Computed values

| Formula | Space group | Functional | Remark | Result |
|---|---|---|---|---|
| GaBP₂ | P4̄m2 | PBEsol+D3(BJ) | without LO-TO splitting | highest optical phonon frequency at Γ 687 1/cm |
| InGa2Sb3 | P3m1 | LDA | - | lowest zone-centre optic mode frequency (negative when imaginary) 33.35 1/cm |